Computed values

crystal	case	functional	remark	net Rh atom uptake per ALD cycle at 100 °C [atoms/nm²]
thermal ALD Rh on Rh(111), pulse sequence Rh(CH2CHCH2)3 → O2 → NH3	doses: 10 Pa for 2 s then 100 Pa for 10 s then 100 Pa for 10 s, with 5 s purges	a mean-field microkinetic model on rev-vdW-DF2 (worse than guessing on published processes)	this model missed its lab check; the model has no sink for the precursor's carbon, so any that stays limits growth; no growth of Rh, with solid C favoured; that may be false, as this functional puts deposition too far uphill	0.00